DFT results

According to PBEsol, AgAu5F4S2 (space group #12) (remark: doubtful: the cell and its end members may not have kept one structure) has a mixing energy relative to Ag3SF2 and Au3SF2 in the Immm structure of 12.96 meV per atom.